Crystal	Case	Method	Remark	Equilibrium defect charge state for E_F at the orthorhombic Hf0.5Zr0.5O2 VBM [e]	Favored charge state at E_F = E_C of orthorhombic Hf0.5Zr0.5O2 [e]
an O vacancy near the interface of orthorhombic Hf0.5Zr0.5O2(100) on amorphous SiO2	4.4 Å into the amorphous SiO2 from interface 1, at a site bonded to 2 Si	TASK	one site in one model; shallow levels aren't counted	2	0.00